First-principles data

Co₂KGe₂ [I4/mmm, #139] by DFT-r2SCAN => rigidity modulus 25 GPa, modulus of elasticity 50 GPa
AlGaCuF₇ [Cc, #9] by r2SCAN+D4 => E_f -2.92 eV/atom
ZnInAl2As3Se [Pmm2] by DFT-HSE06 => calculated smallest direct gap 1.73 eV, calculated band gap with SOC 1.64 eV, mass density 4.60 g/cm3, decomposition energy ΔEd (compound minus competing phases) 32 meV atom⁻¹
Mo₂V₂O₁₁ [P1, #1] by r2SCANh => calculated E_gap 2.51 eV